First-principles data

Be2PN3 [#36], (010) face
functional: r2SCAN
surface formation energy: 1.95 J/m2

HgMg3Te4 [#215]
functional: r2SCAN+rVV10
lowest zone-center optical phonon frequency: 31 cm^-1
highest Γ-point phonon frequency including LO–TO splitting: 285 cm^-1
mean polar phonon frequency: 55 cm^-1

stannite CdCu2SiTe4
functional: HSE06
theoretical band gap E_g: 1.28 eV

ThLi2Te3 [#12]
functional: HSEsol
net magnetization: 0.00 μ_B/atom

Ga2CaN2 [#166]
functional: r2SCAN
theoretical band gap E_g: 1.72 eV

B2 WTa, (211) face
functional: r2SCAN
workfunction: 4.10 eV

Pt7Rh2 [#12], (100) face
functional: r2SCAN+rVV10
surface formation energy: 2.52 J/m2

VMnCuO4 [#63], (010) face
functional: r2SCAN+U
ionisation energy: 6.31 eV